Calculated properties

At the BEEF-vdW level, Ta$_6$O [C2/m, no. 12] shows an average DOS within approximately ±0.2 eV of the Fermi level of 0.538 states/eV per atom.
According to DFT-LDA, HfTiNbN3 [I4mm] has an average DOS within approximately ±0.2 eV of the Fermi level of 0.336 states/eV per atom.
According to MS0, MgLaCu [P4/nmm, no. 129] has an average DOS within approximately ±0.2 eV of the Fermi level of 0.717 states/eV per atom.
According to AM05, Ti$_4$LiAg [P4/mmm, no. 123] has an average DOS within approximately ±0.2 eV of the Fermi level of 0.810 states/eV per atom.
According to r²SCAN, rock-salt ZrC [Fm-3m] (-1.5% biaxial strain in the (110) plane) has an average DOS within approximately ±0.2 eV of the Fermi level of 0.132 states/eV per atom, a strain energy of 9.649 meV/atom and a ⟨σ$_∥$⟩ (tension positive) of -8.096 GPa.
According to MS-B86bl, LaNi$_3$Cu$_2$ [P6/mmm, no. 191] (-2.4% biaxial strain in the (0001) plane) has an average DOS within approximately ±0.2 eV of the Fermi level of 0.590 states/eV per atom.
According to r²SCAN, InCu [P6$_3$/mmc, no. 194] (at 20 GPa) has an average DOS within approximately ±0.2 eV of the Fermi level of 0.384 states/eV per atom and a Fermi-surface average of v$_F$ of 11.22 10⁵ m/s.
According to GGA-PBEsol, WNi3 [P63/mmc] (on the lattice of WIr3) (remark: doubtful) has an average DOS within approximately ±0.2 eV of the Fermi level of 0.958 states/eV per atom.
At the rev-vdW-DF2 level, Sn2CSi [C2] shows an average DOS within approximately ±0.2 eV of the Fermi level of 0.306 states/eV per atom.
According to HSE, C$_3$Si$_2$ [I4$_1$/amd, no. 141] has an average DOS within approximately ±0.2 eV of the Fermi level of 0.110 states/eV per atom.
At the HSE level, MgAuSb [F$\bar{4}$3m, no. 216] (on the lattice of MgPtSb) shows an average DOS within approximately ±0.2 eV of the Fermi level of 0.090 states/eV per atom.
According to N12, TiWVC$_3$ [P3m1, no. 156] has an average DOS within approximately ±0.2 eV of the Fermi level of 0.470 states/eV per atom.